First-principles data

crystal  space group  case  functional  largest shift of a host atom [Å]
Cd3SSeTe  P3m1  neutral Ar interstitial, 24-atom cell  r²SCAN  0.192
NiPtFe6  P4/mmm  neutral Ni-on-Pt antisite defect (Ni_Pt), 32-atom supercell  PBEsol  0.072